formula, symmetry, functional, result
YRhBi2, I4/mmm, HSE06, sizes of the largest moments within atomic spheres (Rh) 0.61 μB
tetragonal CaCo₂Si₂, I4/mmm, r²SCAN, unscreened plasma energy of free electrons 4.13 eV; least unscreened plasma energy over polarisations 3.70 eV; lowest plasmon 16.68 eV; plasmonic quality −ε1/ε2 at 633 nm 0.11; sunlight absorbed by an opaque piece 47 %; daylight through a 10 nm film 41 %
orthorhombic Cs₂Ga₂As₂O₇, Imm2, r2SCAN shifted to the HSE06 gap, refractive index at 589 nm (along a) 1.76; refractive index at 589 nm (along b) 1.72; refractive index at 589 nm (along c) 1.76
orthorhombic MoB₂O₆, Ibam, r²SCAN, bulk over shear modulus 1.93; longitudinal sound speed 5.48 km/s; transverse sound speed 3.03 km/s; mean sound speed 3.38 km/s; Debye temperature 451 K; minimum lattice thermal conductivity 1.3 W/(m K)
monoclinic FrGdW₂O₈, C2/c, r2SCAN+U, electron density of states mass 5.7 m_e; effective density of conduction states at 300 K 3.4e+20 per cm³; distance to the next conduction band of its spin 0.10 eV; hole mass 2.2 m_e; hole density of states mass 2.3 m_e; effective density of valence states at 300 K 8.9e+19 per cm³
rhombohedral Zr₂Al₄C₅, R3̄m, r²SCAN, plasma frequency 2.32 eV; rms Fermi velocity 3.71 ×10⁵ m/s; resistivity times mean free path 40.2 ×10⁻¹⁶ Ω m²; lowest plasma frequency 1.06 eV; highest plasma frequency 2.74 eV; resistivity times mean free path along best axis 30.2 ×10⁻¹⁶ Ω m²
tetragonal La₂BiNF, I4̄m2, r²SCAN, interband ε2 (0.5 eV) 2.6; interband ε2 (0.75 eV) 0.83; interband ε2 (1 eV) 0.82; interband ε2 (1.25 eV) 1.3; interband ε2 (1.5 eV) 1.1; interband ε2 (2 eV) 1.3
TlCr2SnO8, C2/m, r2SCAN+U, mean Bader charge (Tl) 0.91 e; mean Bader charge (Cr) 2.17 e; mean Bader charge (Sn) 2.64 e; mean Bader charge (O) -0.99 e
La8Ag2Ga, C2/m, r²SCAN, absorption of a small sphere in water (400 to 700 nm) 18 μm²/μm³; absorption of a small sphere in water (700 to 1350 nm) 3.9 μm²/μm³
TiV4Mn5, P4/mmm, r²SCAN, mean interband ε2 from 800 to 2500 nm 36
rhombohedral LiBa₃SbO₆, R3̄c, r²SCAN, hole mass (in the ab plane) 4.5 m_e; hole mass (along c) 1.7 m_e
rhombohedral AgAsSe₂, R3̄, r2SCAN+rVV10, field gradient Vzz (Ag) 4.67 ×10²¹ V/m²; field gradient's asymmetry (Ag) 0.98; field gradient Vzz (As) -14.2 ×10²¹ V/m²; field gradient's asymmetry (As) 0.20; quadrupole coupling size (As) 106 MHz; highest NQR line (As) 53.6 MHz
trigonal Ba₆N₃IBr₂, P3̄m1, r2SCAN+rVV10, electron density of states mass 1.4 m_e; effective density of conduction states at 300 K 4e+19 per cm³; distance to the next conduction band 0.04 eV; hole mass 2.1 m_e; hole density of states mass 4.8 m_e; effective density of valence states at 300 K 2.6e+20 per cm³
triclinic hafnium titanate, P1, r2SCAN+SOC, valence spin splitting 0.00 meV; conduction spin splitting 6 meV
triclinic C₁₂H₂₄MnN₁₀O₁₀, P1̄, r2SCAN+rVV10, electron effective mass 20.00 m_e
Sc2Rh2GaAl3, Cm, r²SCAN, plasma frequency 4.49 eV; rms Fermi velocity 4.71 ×10⁵ m/s; resistivity times mean free path 12.1 ×10⁻¹⁶ Ω m²; lowest plasma frequency 4.28 eV; highest plasma frequency 4.79 eV; resistivity times mean free path along best axis 11.0 ×10⁻¹⁶ Ω m²
hexagonal Gd₄NS₃Cl₃, P6₃mc, r²SCAN, mean Bader charge (Gd) 1.98 e; mean Bader charge (N) -1.70 e; mean Bader charge (S) -1.29 e; mean Bader charge (Cl) -0.78 e
C26H24MnN6O2S2, P-1, r2SCAN+rVV10, shear modulus 7.0 GPa; Young's modulus 18.1 GPa; Poisson ratio 0.30; density 1.60 g/cm³; hydrostatic bulk modulus 13.7 GPa; universal anisotropy index 2.7
cubic Cs₂PbMnCl₆, Fm3̄m, r2SCAN+U+rVV10, "band centre from the valence band top (filled shells, Mn 3d) -3.05 eV; electrons per atom (filled shells, Cl 3p) 5.6; band centre from the valence band top (filled shells, Cl 3p) -2.35 eV"
monoclinic titanium diphosphate, P2₁/c, r²SCAN, electron effective mass 3.30 m_e
CsGaTiO4, Cm, r²SCAN, "electrons per atom (filled shells, Ti 3d) 2.1; band centre from the valence band top (filled shells, Ti 3d) -2.48 eV; electrons per atom (filled shells, O 2p) 5.0; band centre from the valence band top (filled shells, O 2p) -1.72 eV"
trigonal MgZrAu₂Zn₂, P3̄m1, r²SCAN, unscreened plasma energy of free electrons 5.32 eV; least unscreened plasma energy over polarisations 5.23 eV; lowest plasmon 12.04 eV; sunlight absorbed by an opaque piece 40 %; daylight through a 10 nm film 29 %; width of hyperbolic range 0.00 eV
monoclinic Ti₄NSe₅, C2/m, r²SCAN, permittivity at 633 nm (ε1) 3.8; permittivity at 633 nm (ε2) 15
tetragonal NiRhNbO₆, P4₂nm, r2SCAN+U, bulk over shear modulus 2.27; longitudinal sound speed 7.22 km/s; transverse sound speed 3.81 km/s; mean sound speed 4.25 km/s; Debye temperature 573 K; minimum lattice thermal conductivity 1.7 W/(m K)